DFT results

| crystal | symmetry | system | method | remark | result |
|---|---|---|---|---|---|
| YScAlN3 | P3m1 | - | PET-OMat-S (machine-learned potential) | - | elastic stiffness c44 110.3 GPa; Poisson's ratio (Voigt–Reuss–Hill average) 0.259; longitudinal wave velocity of the polycrystalline aggregate 8.204 km s⁻¹; transverse wave speed cT in a polycrystalline solid 4.679 km s⁻¹; θD from elastic constants 685.2 K |
| YO2 | Immm | - | SOGGA11-X | - | calculated Eg^dir 7.307 eV |
| Mg2Si2PSbAs2 | C2 | +3% equibiaxial strain in (001), other strain components zero | r2SCAN | - | avg. NN distance rNN 2.440 Å; minimum distance from P to its nearest neighbors 2.309 Å; longest P bond length in the first coordination shell 2.591 Å |
| AgZn2AlS4 | I-42m | - | HSE06 | - | calculated bandgap 3.09 eV |
| Ba2ZnO2BrCl | Cm | - | r2SCAN | - | formation energy per atom -2.50 eV atom⁻¹ |
| CuGa2S3Br | Cm | - | PBEsol | doubtful | average high-frequency dielectric constant 6.758; static refractive index n(0) averaged over directions 2.600 |
| SrPtMg2Si | I4mm | - | PET-OMAD-S (machine-learned potential) | - | lowest Γ-point phonon frequency excluding acoustic modes (imaginary reported as negative) 94.26 1/cm |
| Cs2ZnPbCl6 | Fm-3m | - | PBEsol+D3(BJ) | - | harmonic mean of the directional hole effective masses 0.716 m_0 |
| GaAl2P2Sb | I-4m2 | at a pressure of 3 GPa | PBEsol | without LO-TO splitting | highest Γ-point phonon frequency 431 1/cm |
| Li7Sb | P-6m2 | - | MACE-MPA-0 (machine-learned potential) | - | formation energy per atom -0.23 eV atom⁻¹ |
| BaRhCoAs2 | I-4m2 | - | WC | - | formation energy per atom -0.68 eV atom⁻¹ |
| Ti3Rh | Fm-3m | - | r2SCAN | not the ground state; doubtful: the cells may be in different spin or electronic states, so their differences needn't come from the stated change | formation energy per atom -0.44 eV atom⁻¹ |